Q: What does HSE give for Cr3Rh3S8 [P-1]?
A: The calculated band gap E_g is 0.00 eV.

Task: estimate the r²SCAN result for NiRuZnAl [No. 47].
Answer: distance between the nearest nickel and zinc atoms 2.52 Å and distance between the nearest ruthenium and aluminum atoms 2.52 Å

Task: estimate the r2SCAN+rVV10 result for KGeVSe3 [P21/m].
Answer: mean local plus induced spin moment per V atom 2 μB

Q: What does r²SCAN give for Pd2Sn8Sb [No. 1]?
A: The formation enthalpy is -0.06 eV per atom.